Compound, Symmetry, Method, Volume [Å³/atom]
orthorhombic YZnAl₄, "Cmcm, no. 63", DFT-r2SCAN, 18.3
trigonal Sr₃Mn₂TiO₉, "P3̄m1, no. 164", r²SCAN+U, 11.3